{"compound": "LiSmPd2P2", "space_group": "P-3m1", "system": "-2.4% [1-100] uniaxial strain", "method": "GGA-PBEsol", "mean transverse strain [%]": 0.881}